When Ag3InGa2O6 (space group #12) is calculated with DFT-HSE06 (remark: doubtful: it includes the strain energy of another functional's geometry), the energy of mixing from AgInO2 and AgGaO2 in the R-3m structure is 15.38 meV/atom.